Calculated properties

| Formula | System | Theory | Remark | Activation barrier from the separately adsorbed reactants [eV] |
|---|---|---|---|---|
| the reaction CH3CCH2* + O* → CH3CCH* + OH* on Mo(110) | - | RPBE//rev-vdW-DF2 | a lower path, on which other bonds change too, may exist | 1.24 |
| reaction Ru(CH2CHCHCH2)(PhEt)* + O* → Ru(CH2CHCHCH)(PhEt)* + OH* on Ru(10-15) | PhEt: ethylbenzene | rev-vdW-DF2 | this method missed its lab check; a lower path, on which other bonds change too, may exist; a much lower path may exist; further bonds break past the saddle | 2.11 |